Simulation summary

compound; system; method; remark; result
EtOH adsorbed on Ru(0001), with a full layer of H in fcc hollows; molecularly adsorbed at 0.99 per nm²; r2SCAN+rVV10; -; "adsorbate charge state from Bader charge analysis (net charge, electron gain negative) 0.00 e; adsorbate-induced work-function shift, Δφ -0.32 eV"
(CH3)3CNH adsorbed on Mo(321); -; rev-vdW-DF2; -; "sum of net atomic Bader charges over the adsorbate -0.52 e; adsorption-induced work function change at a coverage of one adsorbate per 1.11 nm² -0.54 eV; highest adsorbate normal-mode frequency (harmonic approximation) 3269 cm-1"
SiPh(OMe)3 adsorbed on amorphous SiO2 with 4.1 OH per nm²; molecularly adsorbed at 0.69 per nm²; r2SCAN+rVV10; "one small patch, and a learned potential made the glass; the surface is metastable, as it has a lower form"; "adsorbate charge state from Bader charge analysis (net charge, electron gain negative) 0.09 e; adsorption-induced vacuum level shift -0.39 eV"